crystal & space group & case & theory & remark & result \\
\hline
C2Hf3N3Ti2 & No. 44 & (010) surface, 8.9 Å thick film & PBEsol & doubtful & density of states within about 0.2 eV of the Fermi level 0.244 states/eV per atom \\
InSn2Zr & No. 123 & (110) surface, 10.9 Å thick film & LDA (VWN) & - & density of states within about 0.2 eV of the Fermi level 0.607 states/eV per atom \\
AlMgNiRu & No. 216 & - & optB86b-vdW & - & density of states within about 0.2 eV of the Fermi level 0.398 states/eV per atom; mean Fermi velocity 5.839 10⁵ m/s \\
Sc5Si3 & No. 140 & (101) surface, 9.5 Å thick film & PBEsol & - & density of states within about 0.2 eV of the Fermi level 1.089 states/eV per atom \\
Ir7Rh3 & C2/m & (010) surface, 5.7 Å film & LDA & - & density of states within about 0.2 eV of the Fermi level 1.373 states/eV per atom \\
Al5BaZn2 & No. 71 & - & r2SCAN+D3(BJ)+SOC & - & density of states within about 0.2 eV of the Fermi level 0.250 states/eV per atom \\
In2Mg6N & No. 225 & (111) surface, 15.3 Å thick film & LDA & - & density of states within about 0.2 eV of the Fermi level 0.405 states/eV per atom \\
B2CoFe2 & No. 127 & (101) surface, 5.0 Å thick film & PBEsol & - & density of states within about 0.2 eV of the Fermi level 0.901 states/eV per atom; spin polarisation near the Fermi level -42.29 %; largest spin moment on one atom 2.180 μB \\
N2V3 & No. 167 & (0001) surface, 9.4 Å thick film & r2SCAN & - & density of states within about 0.2 eV of the Fermi level 0.735 states/eV per atom \\
La4Se5Sr & No. 139 & - & PBEsol & - & density of states within about 0.2 eV of the Fermi level 0.523 states/eV per atom \\
Cu5Rh & - & (010)-oriented slab, film thickness ~7 Å & HSE06 & - & density of states within about 0.2 eV of the Fermi level 0.255 states/eV per atom \\
LaP2Rh2 & No. 129 & (100) surface, 10.4 Å thick film & r2SCAN+SOC & - & density of states within about 0.2 eV of the Fermi level 0.375 states/eV per atom \\
PdNi2B & Cmcm & (001) surface, 10.0 Å film & EV93 & - & density of states within about 0.2 eV of the Fermi level 0.661 states/eV per atom \\
Cl2Lu2Pb & No. 166 & - & TM & - & density of states within about 0.2 eV of the Fermi level 0.216 states/eV per atom \\
FeCo4 & - & (0001) film, about 8 Å thick ({111} on the underlying cubic axes), with Mn for the outermost Co & LDA (VWN) & - & density of states within about 0.2 eV of the Fermi level 0.957 states/eV per atom; spin polarisation near the Fermi level -53.45 %; largest spin moment on one atom 3.774 μB \\
SrMgZn2Ge2 & P-3m1 & (11-20) surface, 8.6 Å film & PBEsol & - & density of states within about 0.2 eV of the Fermi level 0.196 states/eV per atom \\
Bi3La & No. 139 & (100) surface, 4.7 Å thick film & r2SCAN & - & density of states within about 0.2 eV of the Fermi level 0.605 states/eV per atom \\
Ga3InPSb3 & No. 1 & - & HSE06 & - & density of states within about 0.2 eV of the Fermi level 0.008 states/eV per atom \\
AgPt2 & No. 164 & (11-20) surface, 12.4 Å thick film & PBEsol & - & density of states within about 0.2 eV of the Fermi level 1.159 states/eV per atom \\
Ru2Ti3 & No. 123 & - & vdW-DF-cx & - & density of states within about 0.2 eV of the Fermi level 0.611 states/eV per atom \\
Cl5Fr2OW & No. 107 & (100) surface, 10.7 Å thick film & HSE06 & - & density of states within about 0.2 eV of the Fermi level 0.516 states/eV per atom \\
Mg4In3Ga2 & - & (110) film, about 8 Å thick (on the ordered crystal's own axes) & PBEsol & - & density of states within about 0.2 eV of the Fermi level 0.408 states/eV per atom \\
SbTi3 & No. 140 & (101) surface, 9.3 Å thick film & r2SCAN & - & density of states within about 0.2 eV of the Fermi level 0.971 states/eV per atom \\
Se3V2 & No. 11 & (010) surface, 11.4 Å thick film & PBEsol & - & density of states within about 0.2 eV of the Fermi level 0.706 states/eV per atom \\
MnP-type SV & - & (110) surface, 8.3 Å thick film & PBEsol & - & density of states within about 0.2 eV of the Fermi level 0.920 states/eV per atom \\
WReTe4 & P-1 & sheet, 1 layer & rev-vdW-DF2 & - & density of states within about 0.2 eV of the Fermi level 0.326 states/eV per atom \\
Rh3Ni & Pmmm & (110) surface, 8.6 Å film & r2SCAN & - & density of states within about 0.2 eV of the Fermi level 1.715 states/eV per atom \\
O6Sr3Ti2 & No. 139 & (101) surface, 11.5 Å thick film & r2SCAN+SOC & - & density of states within about 0.2 eV of the Fermi level 0.392 states/eV per atom \\
V9W & P21/m & (010) surface, 8.4 Å film & HSE06 & - & density of states within about 0.2 eV of the Fermi level 0.881 states/eV per atom \\
BCaIr & No. 12 & (100) surface, 3.5 Å thick film & TASK & doubtful & density of states within about 0.2 eV of the Fermi level 0.387 states/eV per atom \\
HfMo2Ta6 & No. 12 & (001) surface, 9.4 Å thick film & r2SCAN+SOC & - & density of states within about 0.2 eV of the Fermi level 0.883 states/eV per atom \\
Au2LaNi & No. 63 & (110) surface, 11.5 Å thick film & HISS & - & density of states within about 0.2 eV of the Fermi level 0.402 states/eV per atom \\